Formula & Case & Method & Remark & Isotropic C-13 hyperfine coupling of the atom with the most spin (charge state +1) [MHz] \\
\hline
C on Si's site near the interface of nitrided SiO2 on the polar faces of 4H-SiC & 3.9 Å into the 4H-SiC from interface 2, the C face, (000-1), of 4H-SiC against nitrided SiO2, at a site bonded to 4 C & HSE & one site in one model; this method missed its lab check & 71.2 \\